Q: What does PET-OMat-S (machine-learned potential) give for ZrTi2PtSi4 (Pm, monoclinic)?
A: The lowest optical phonon at the zone centre (negative if imaginary) is 84.01 cm⁻¹.

Q: What does PET-OMAD-S (machine-learned potential) give for Hg3STe2 (P3m1, trigonal) (+1.5% uniaxial deformation along [0001], cell otherwise fixed)?
A: The lowest optical phonon at the zone centre (negative if imaginary) is 16.24 cm⁻¹.

Task: estimate the MACE-MPA-0 (machine-learned potential) result for lutetium disilicide (LuSi2) (P6/mmm, hexagonal) (+1.5% (0001) biaxial strain).
Answer: lowest optical phonon at the zone centre (negative if imaginary) 146.9 cm⁻¹

Q: What does DFT-PBEsol give for barium disilicide (BaSi2) (P6/mmm, hexagonal)?
A: The lowest optical phonon at the zone centre (negative if imaginary) is -82.39 cm⁻¹.

Task: estimate the PET-OMat-S (machine-learned potential) result for ordered GaP0.25As0.75 (Amm2, orthorhombic) (-1.5% (001) biaxial strain).
Answer: lowest optical phonon at the zone centre (negative if imaginary) 50.68 cm⁻¹

Task: estimate the DFT (LDA) result for GaAlAsSb (P3m1) (+1.6% uniaxial strain along [0001]).
Answer: lowest optical phonon at the zone centre (negative if imaginary) 53.73 cm⁻¹

Q: What does DFT-PBE give for SnGe2SiO8 (Cmm2)?
A: The lowest optical phonon at the zone centre (negative if imaginary) is 148.2 cm⁻¹.

Task: estimate the PET-MAD-S 1.6 (machine-learned potential) result for Ge5Si (Imm2, orthorhombic) (ε_[100] = -2%, uniaxial).
Answer: lowest optical phonon at the zone centre (negative if imaginary) 80.86 cm⁻¹

Task: estimate the PET-OMat-S (machine-learned potential) result for ordered Zr0.5Hf0.5N (P-6m2, hexagonal).
Answer: lowest optical phonon at the zone centre (negative if imaginary) 144.9 cm⁻¹

Q: What does PET-OMat-S (machine-learned potential) give for CoNi3Ge2Si2 (Pm, monoclinic)?
A: The lowest optical phonon at the zone centre (negative if imaginary) is 124.5 cm⁻¹.

Task: estimate the SevenNet-l3i5 (machine-learned potential) result for WAsO5 (Pnma, orthorhombic).
Answer: lowest optical phonon at the zone centre (negative if imaginary) -477.1 cm⁻¹

Q: What does PET-OMat-S (machine-learned potential) give for bismuth-I (-0.5% (0001) biaxial strain)?
A: The lowest optical phonon at the zone centre (negative if imaginary) is 79.37 cm⁻¹.

Task: estimate the PET-OMat-S+D3(BJ) (machine-learned potential) result for Bi3SbSeTe5 (Cm).
Answer: lowest optical phonon at the zone centre (negative if imaginary) 32.89 cm⁻¹

Q: What does PET-MAD-S 1.6 (machine-learned potential) give for Si3Ge2Sn (P3m1, trigonal) (+0.5% (0001) biaxial strain)?
A: The lowest optical phonon at the zone centre (negative if imaginary) is 57.95 cm⁻¹.

Task: estimate the PET-MAD-S 1.6 (machine-learned potential) result for Pt3Cu (Pmmm, orthorhombic) (at 7.5 GPa).
Answer: lowest optical phonon at the zone centre (negative if imaginary) 81.41 cm⁻¹

Task: estimate the PET-OMat-S (machine-learned potential) result for RuNiAl2 (P4/mmm, tetragonal) (+1.6% uniaxial deformation along [001], cell otherwise fixed).
Answer: lowest optical phonon at the zone centre (negative if imaginary) 156.0 cm⁻¹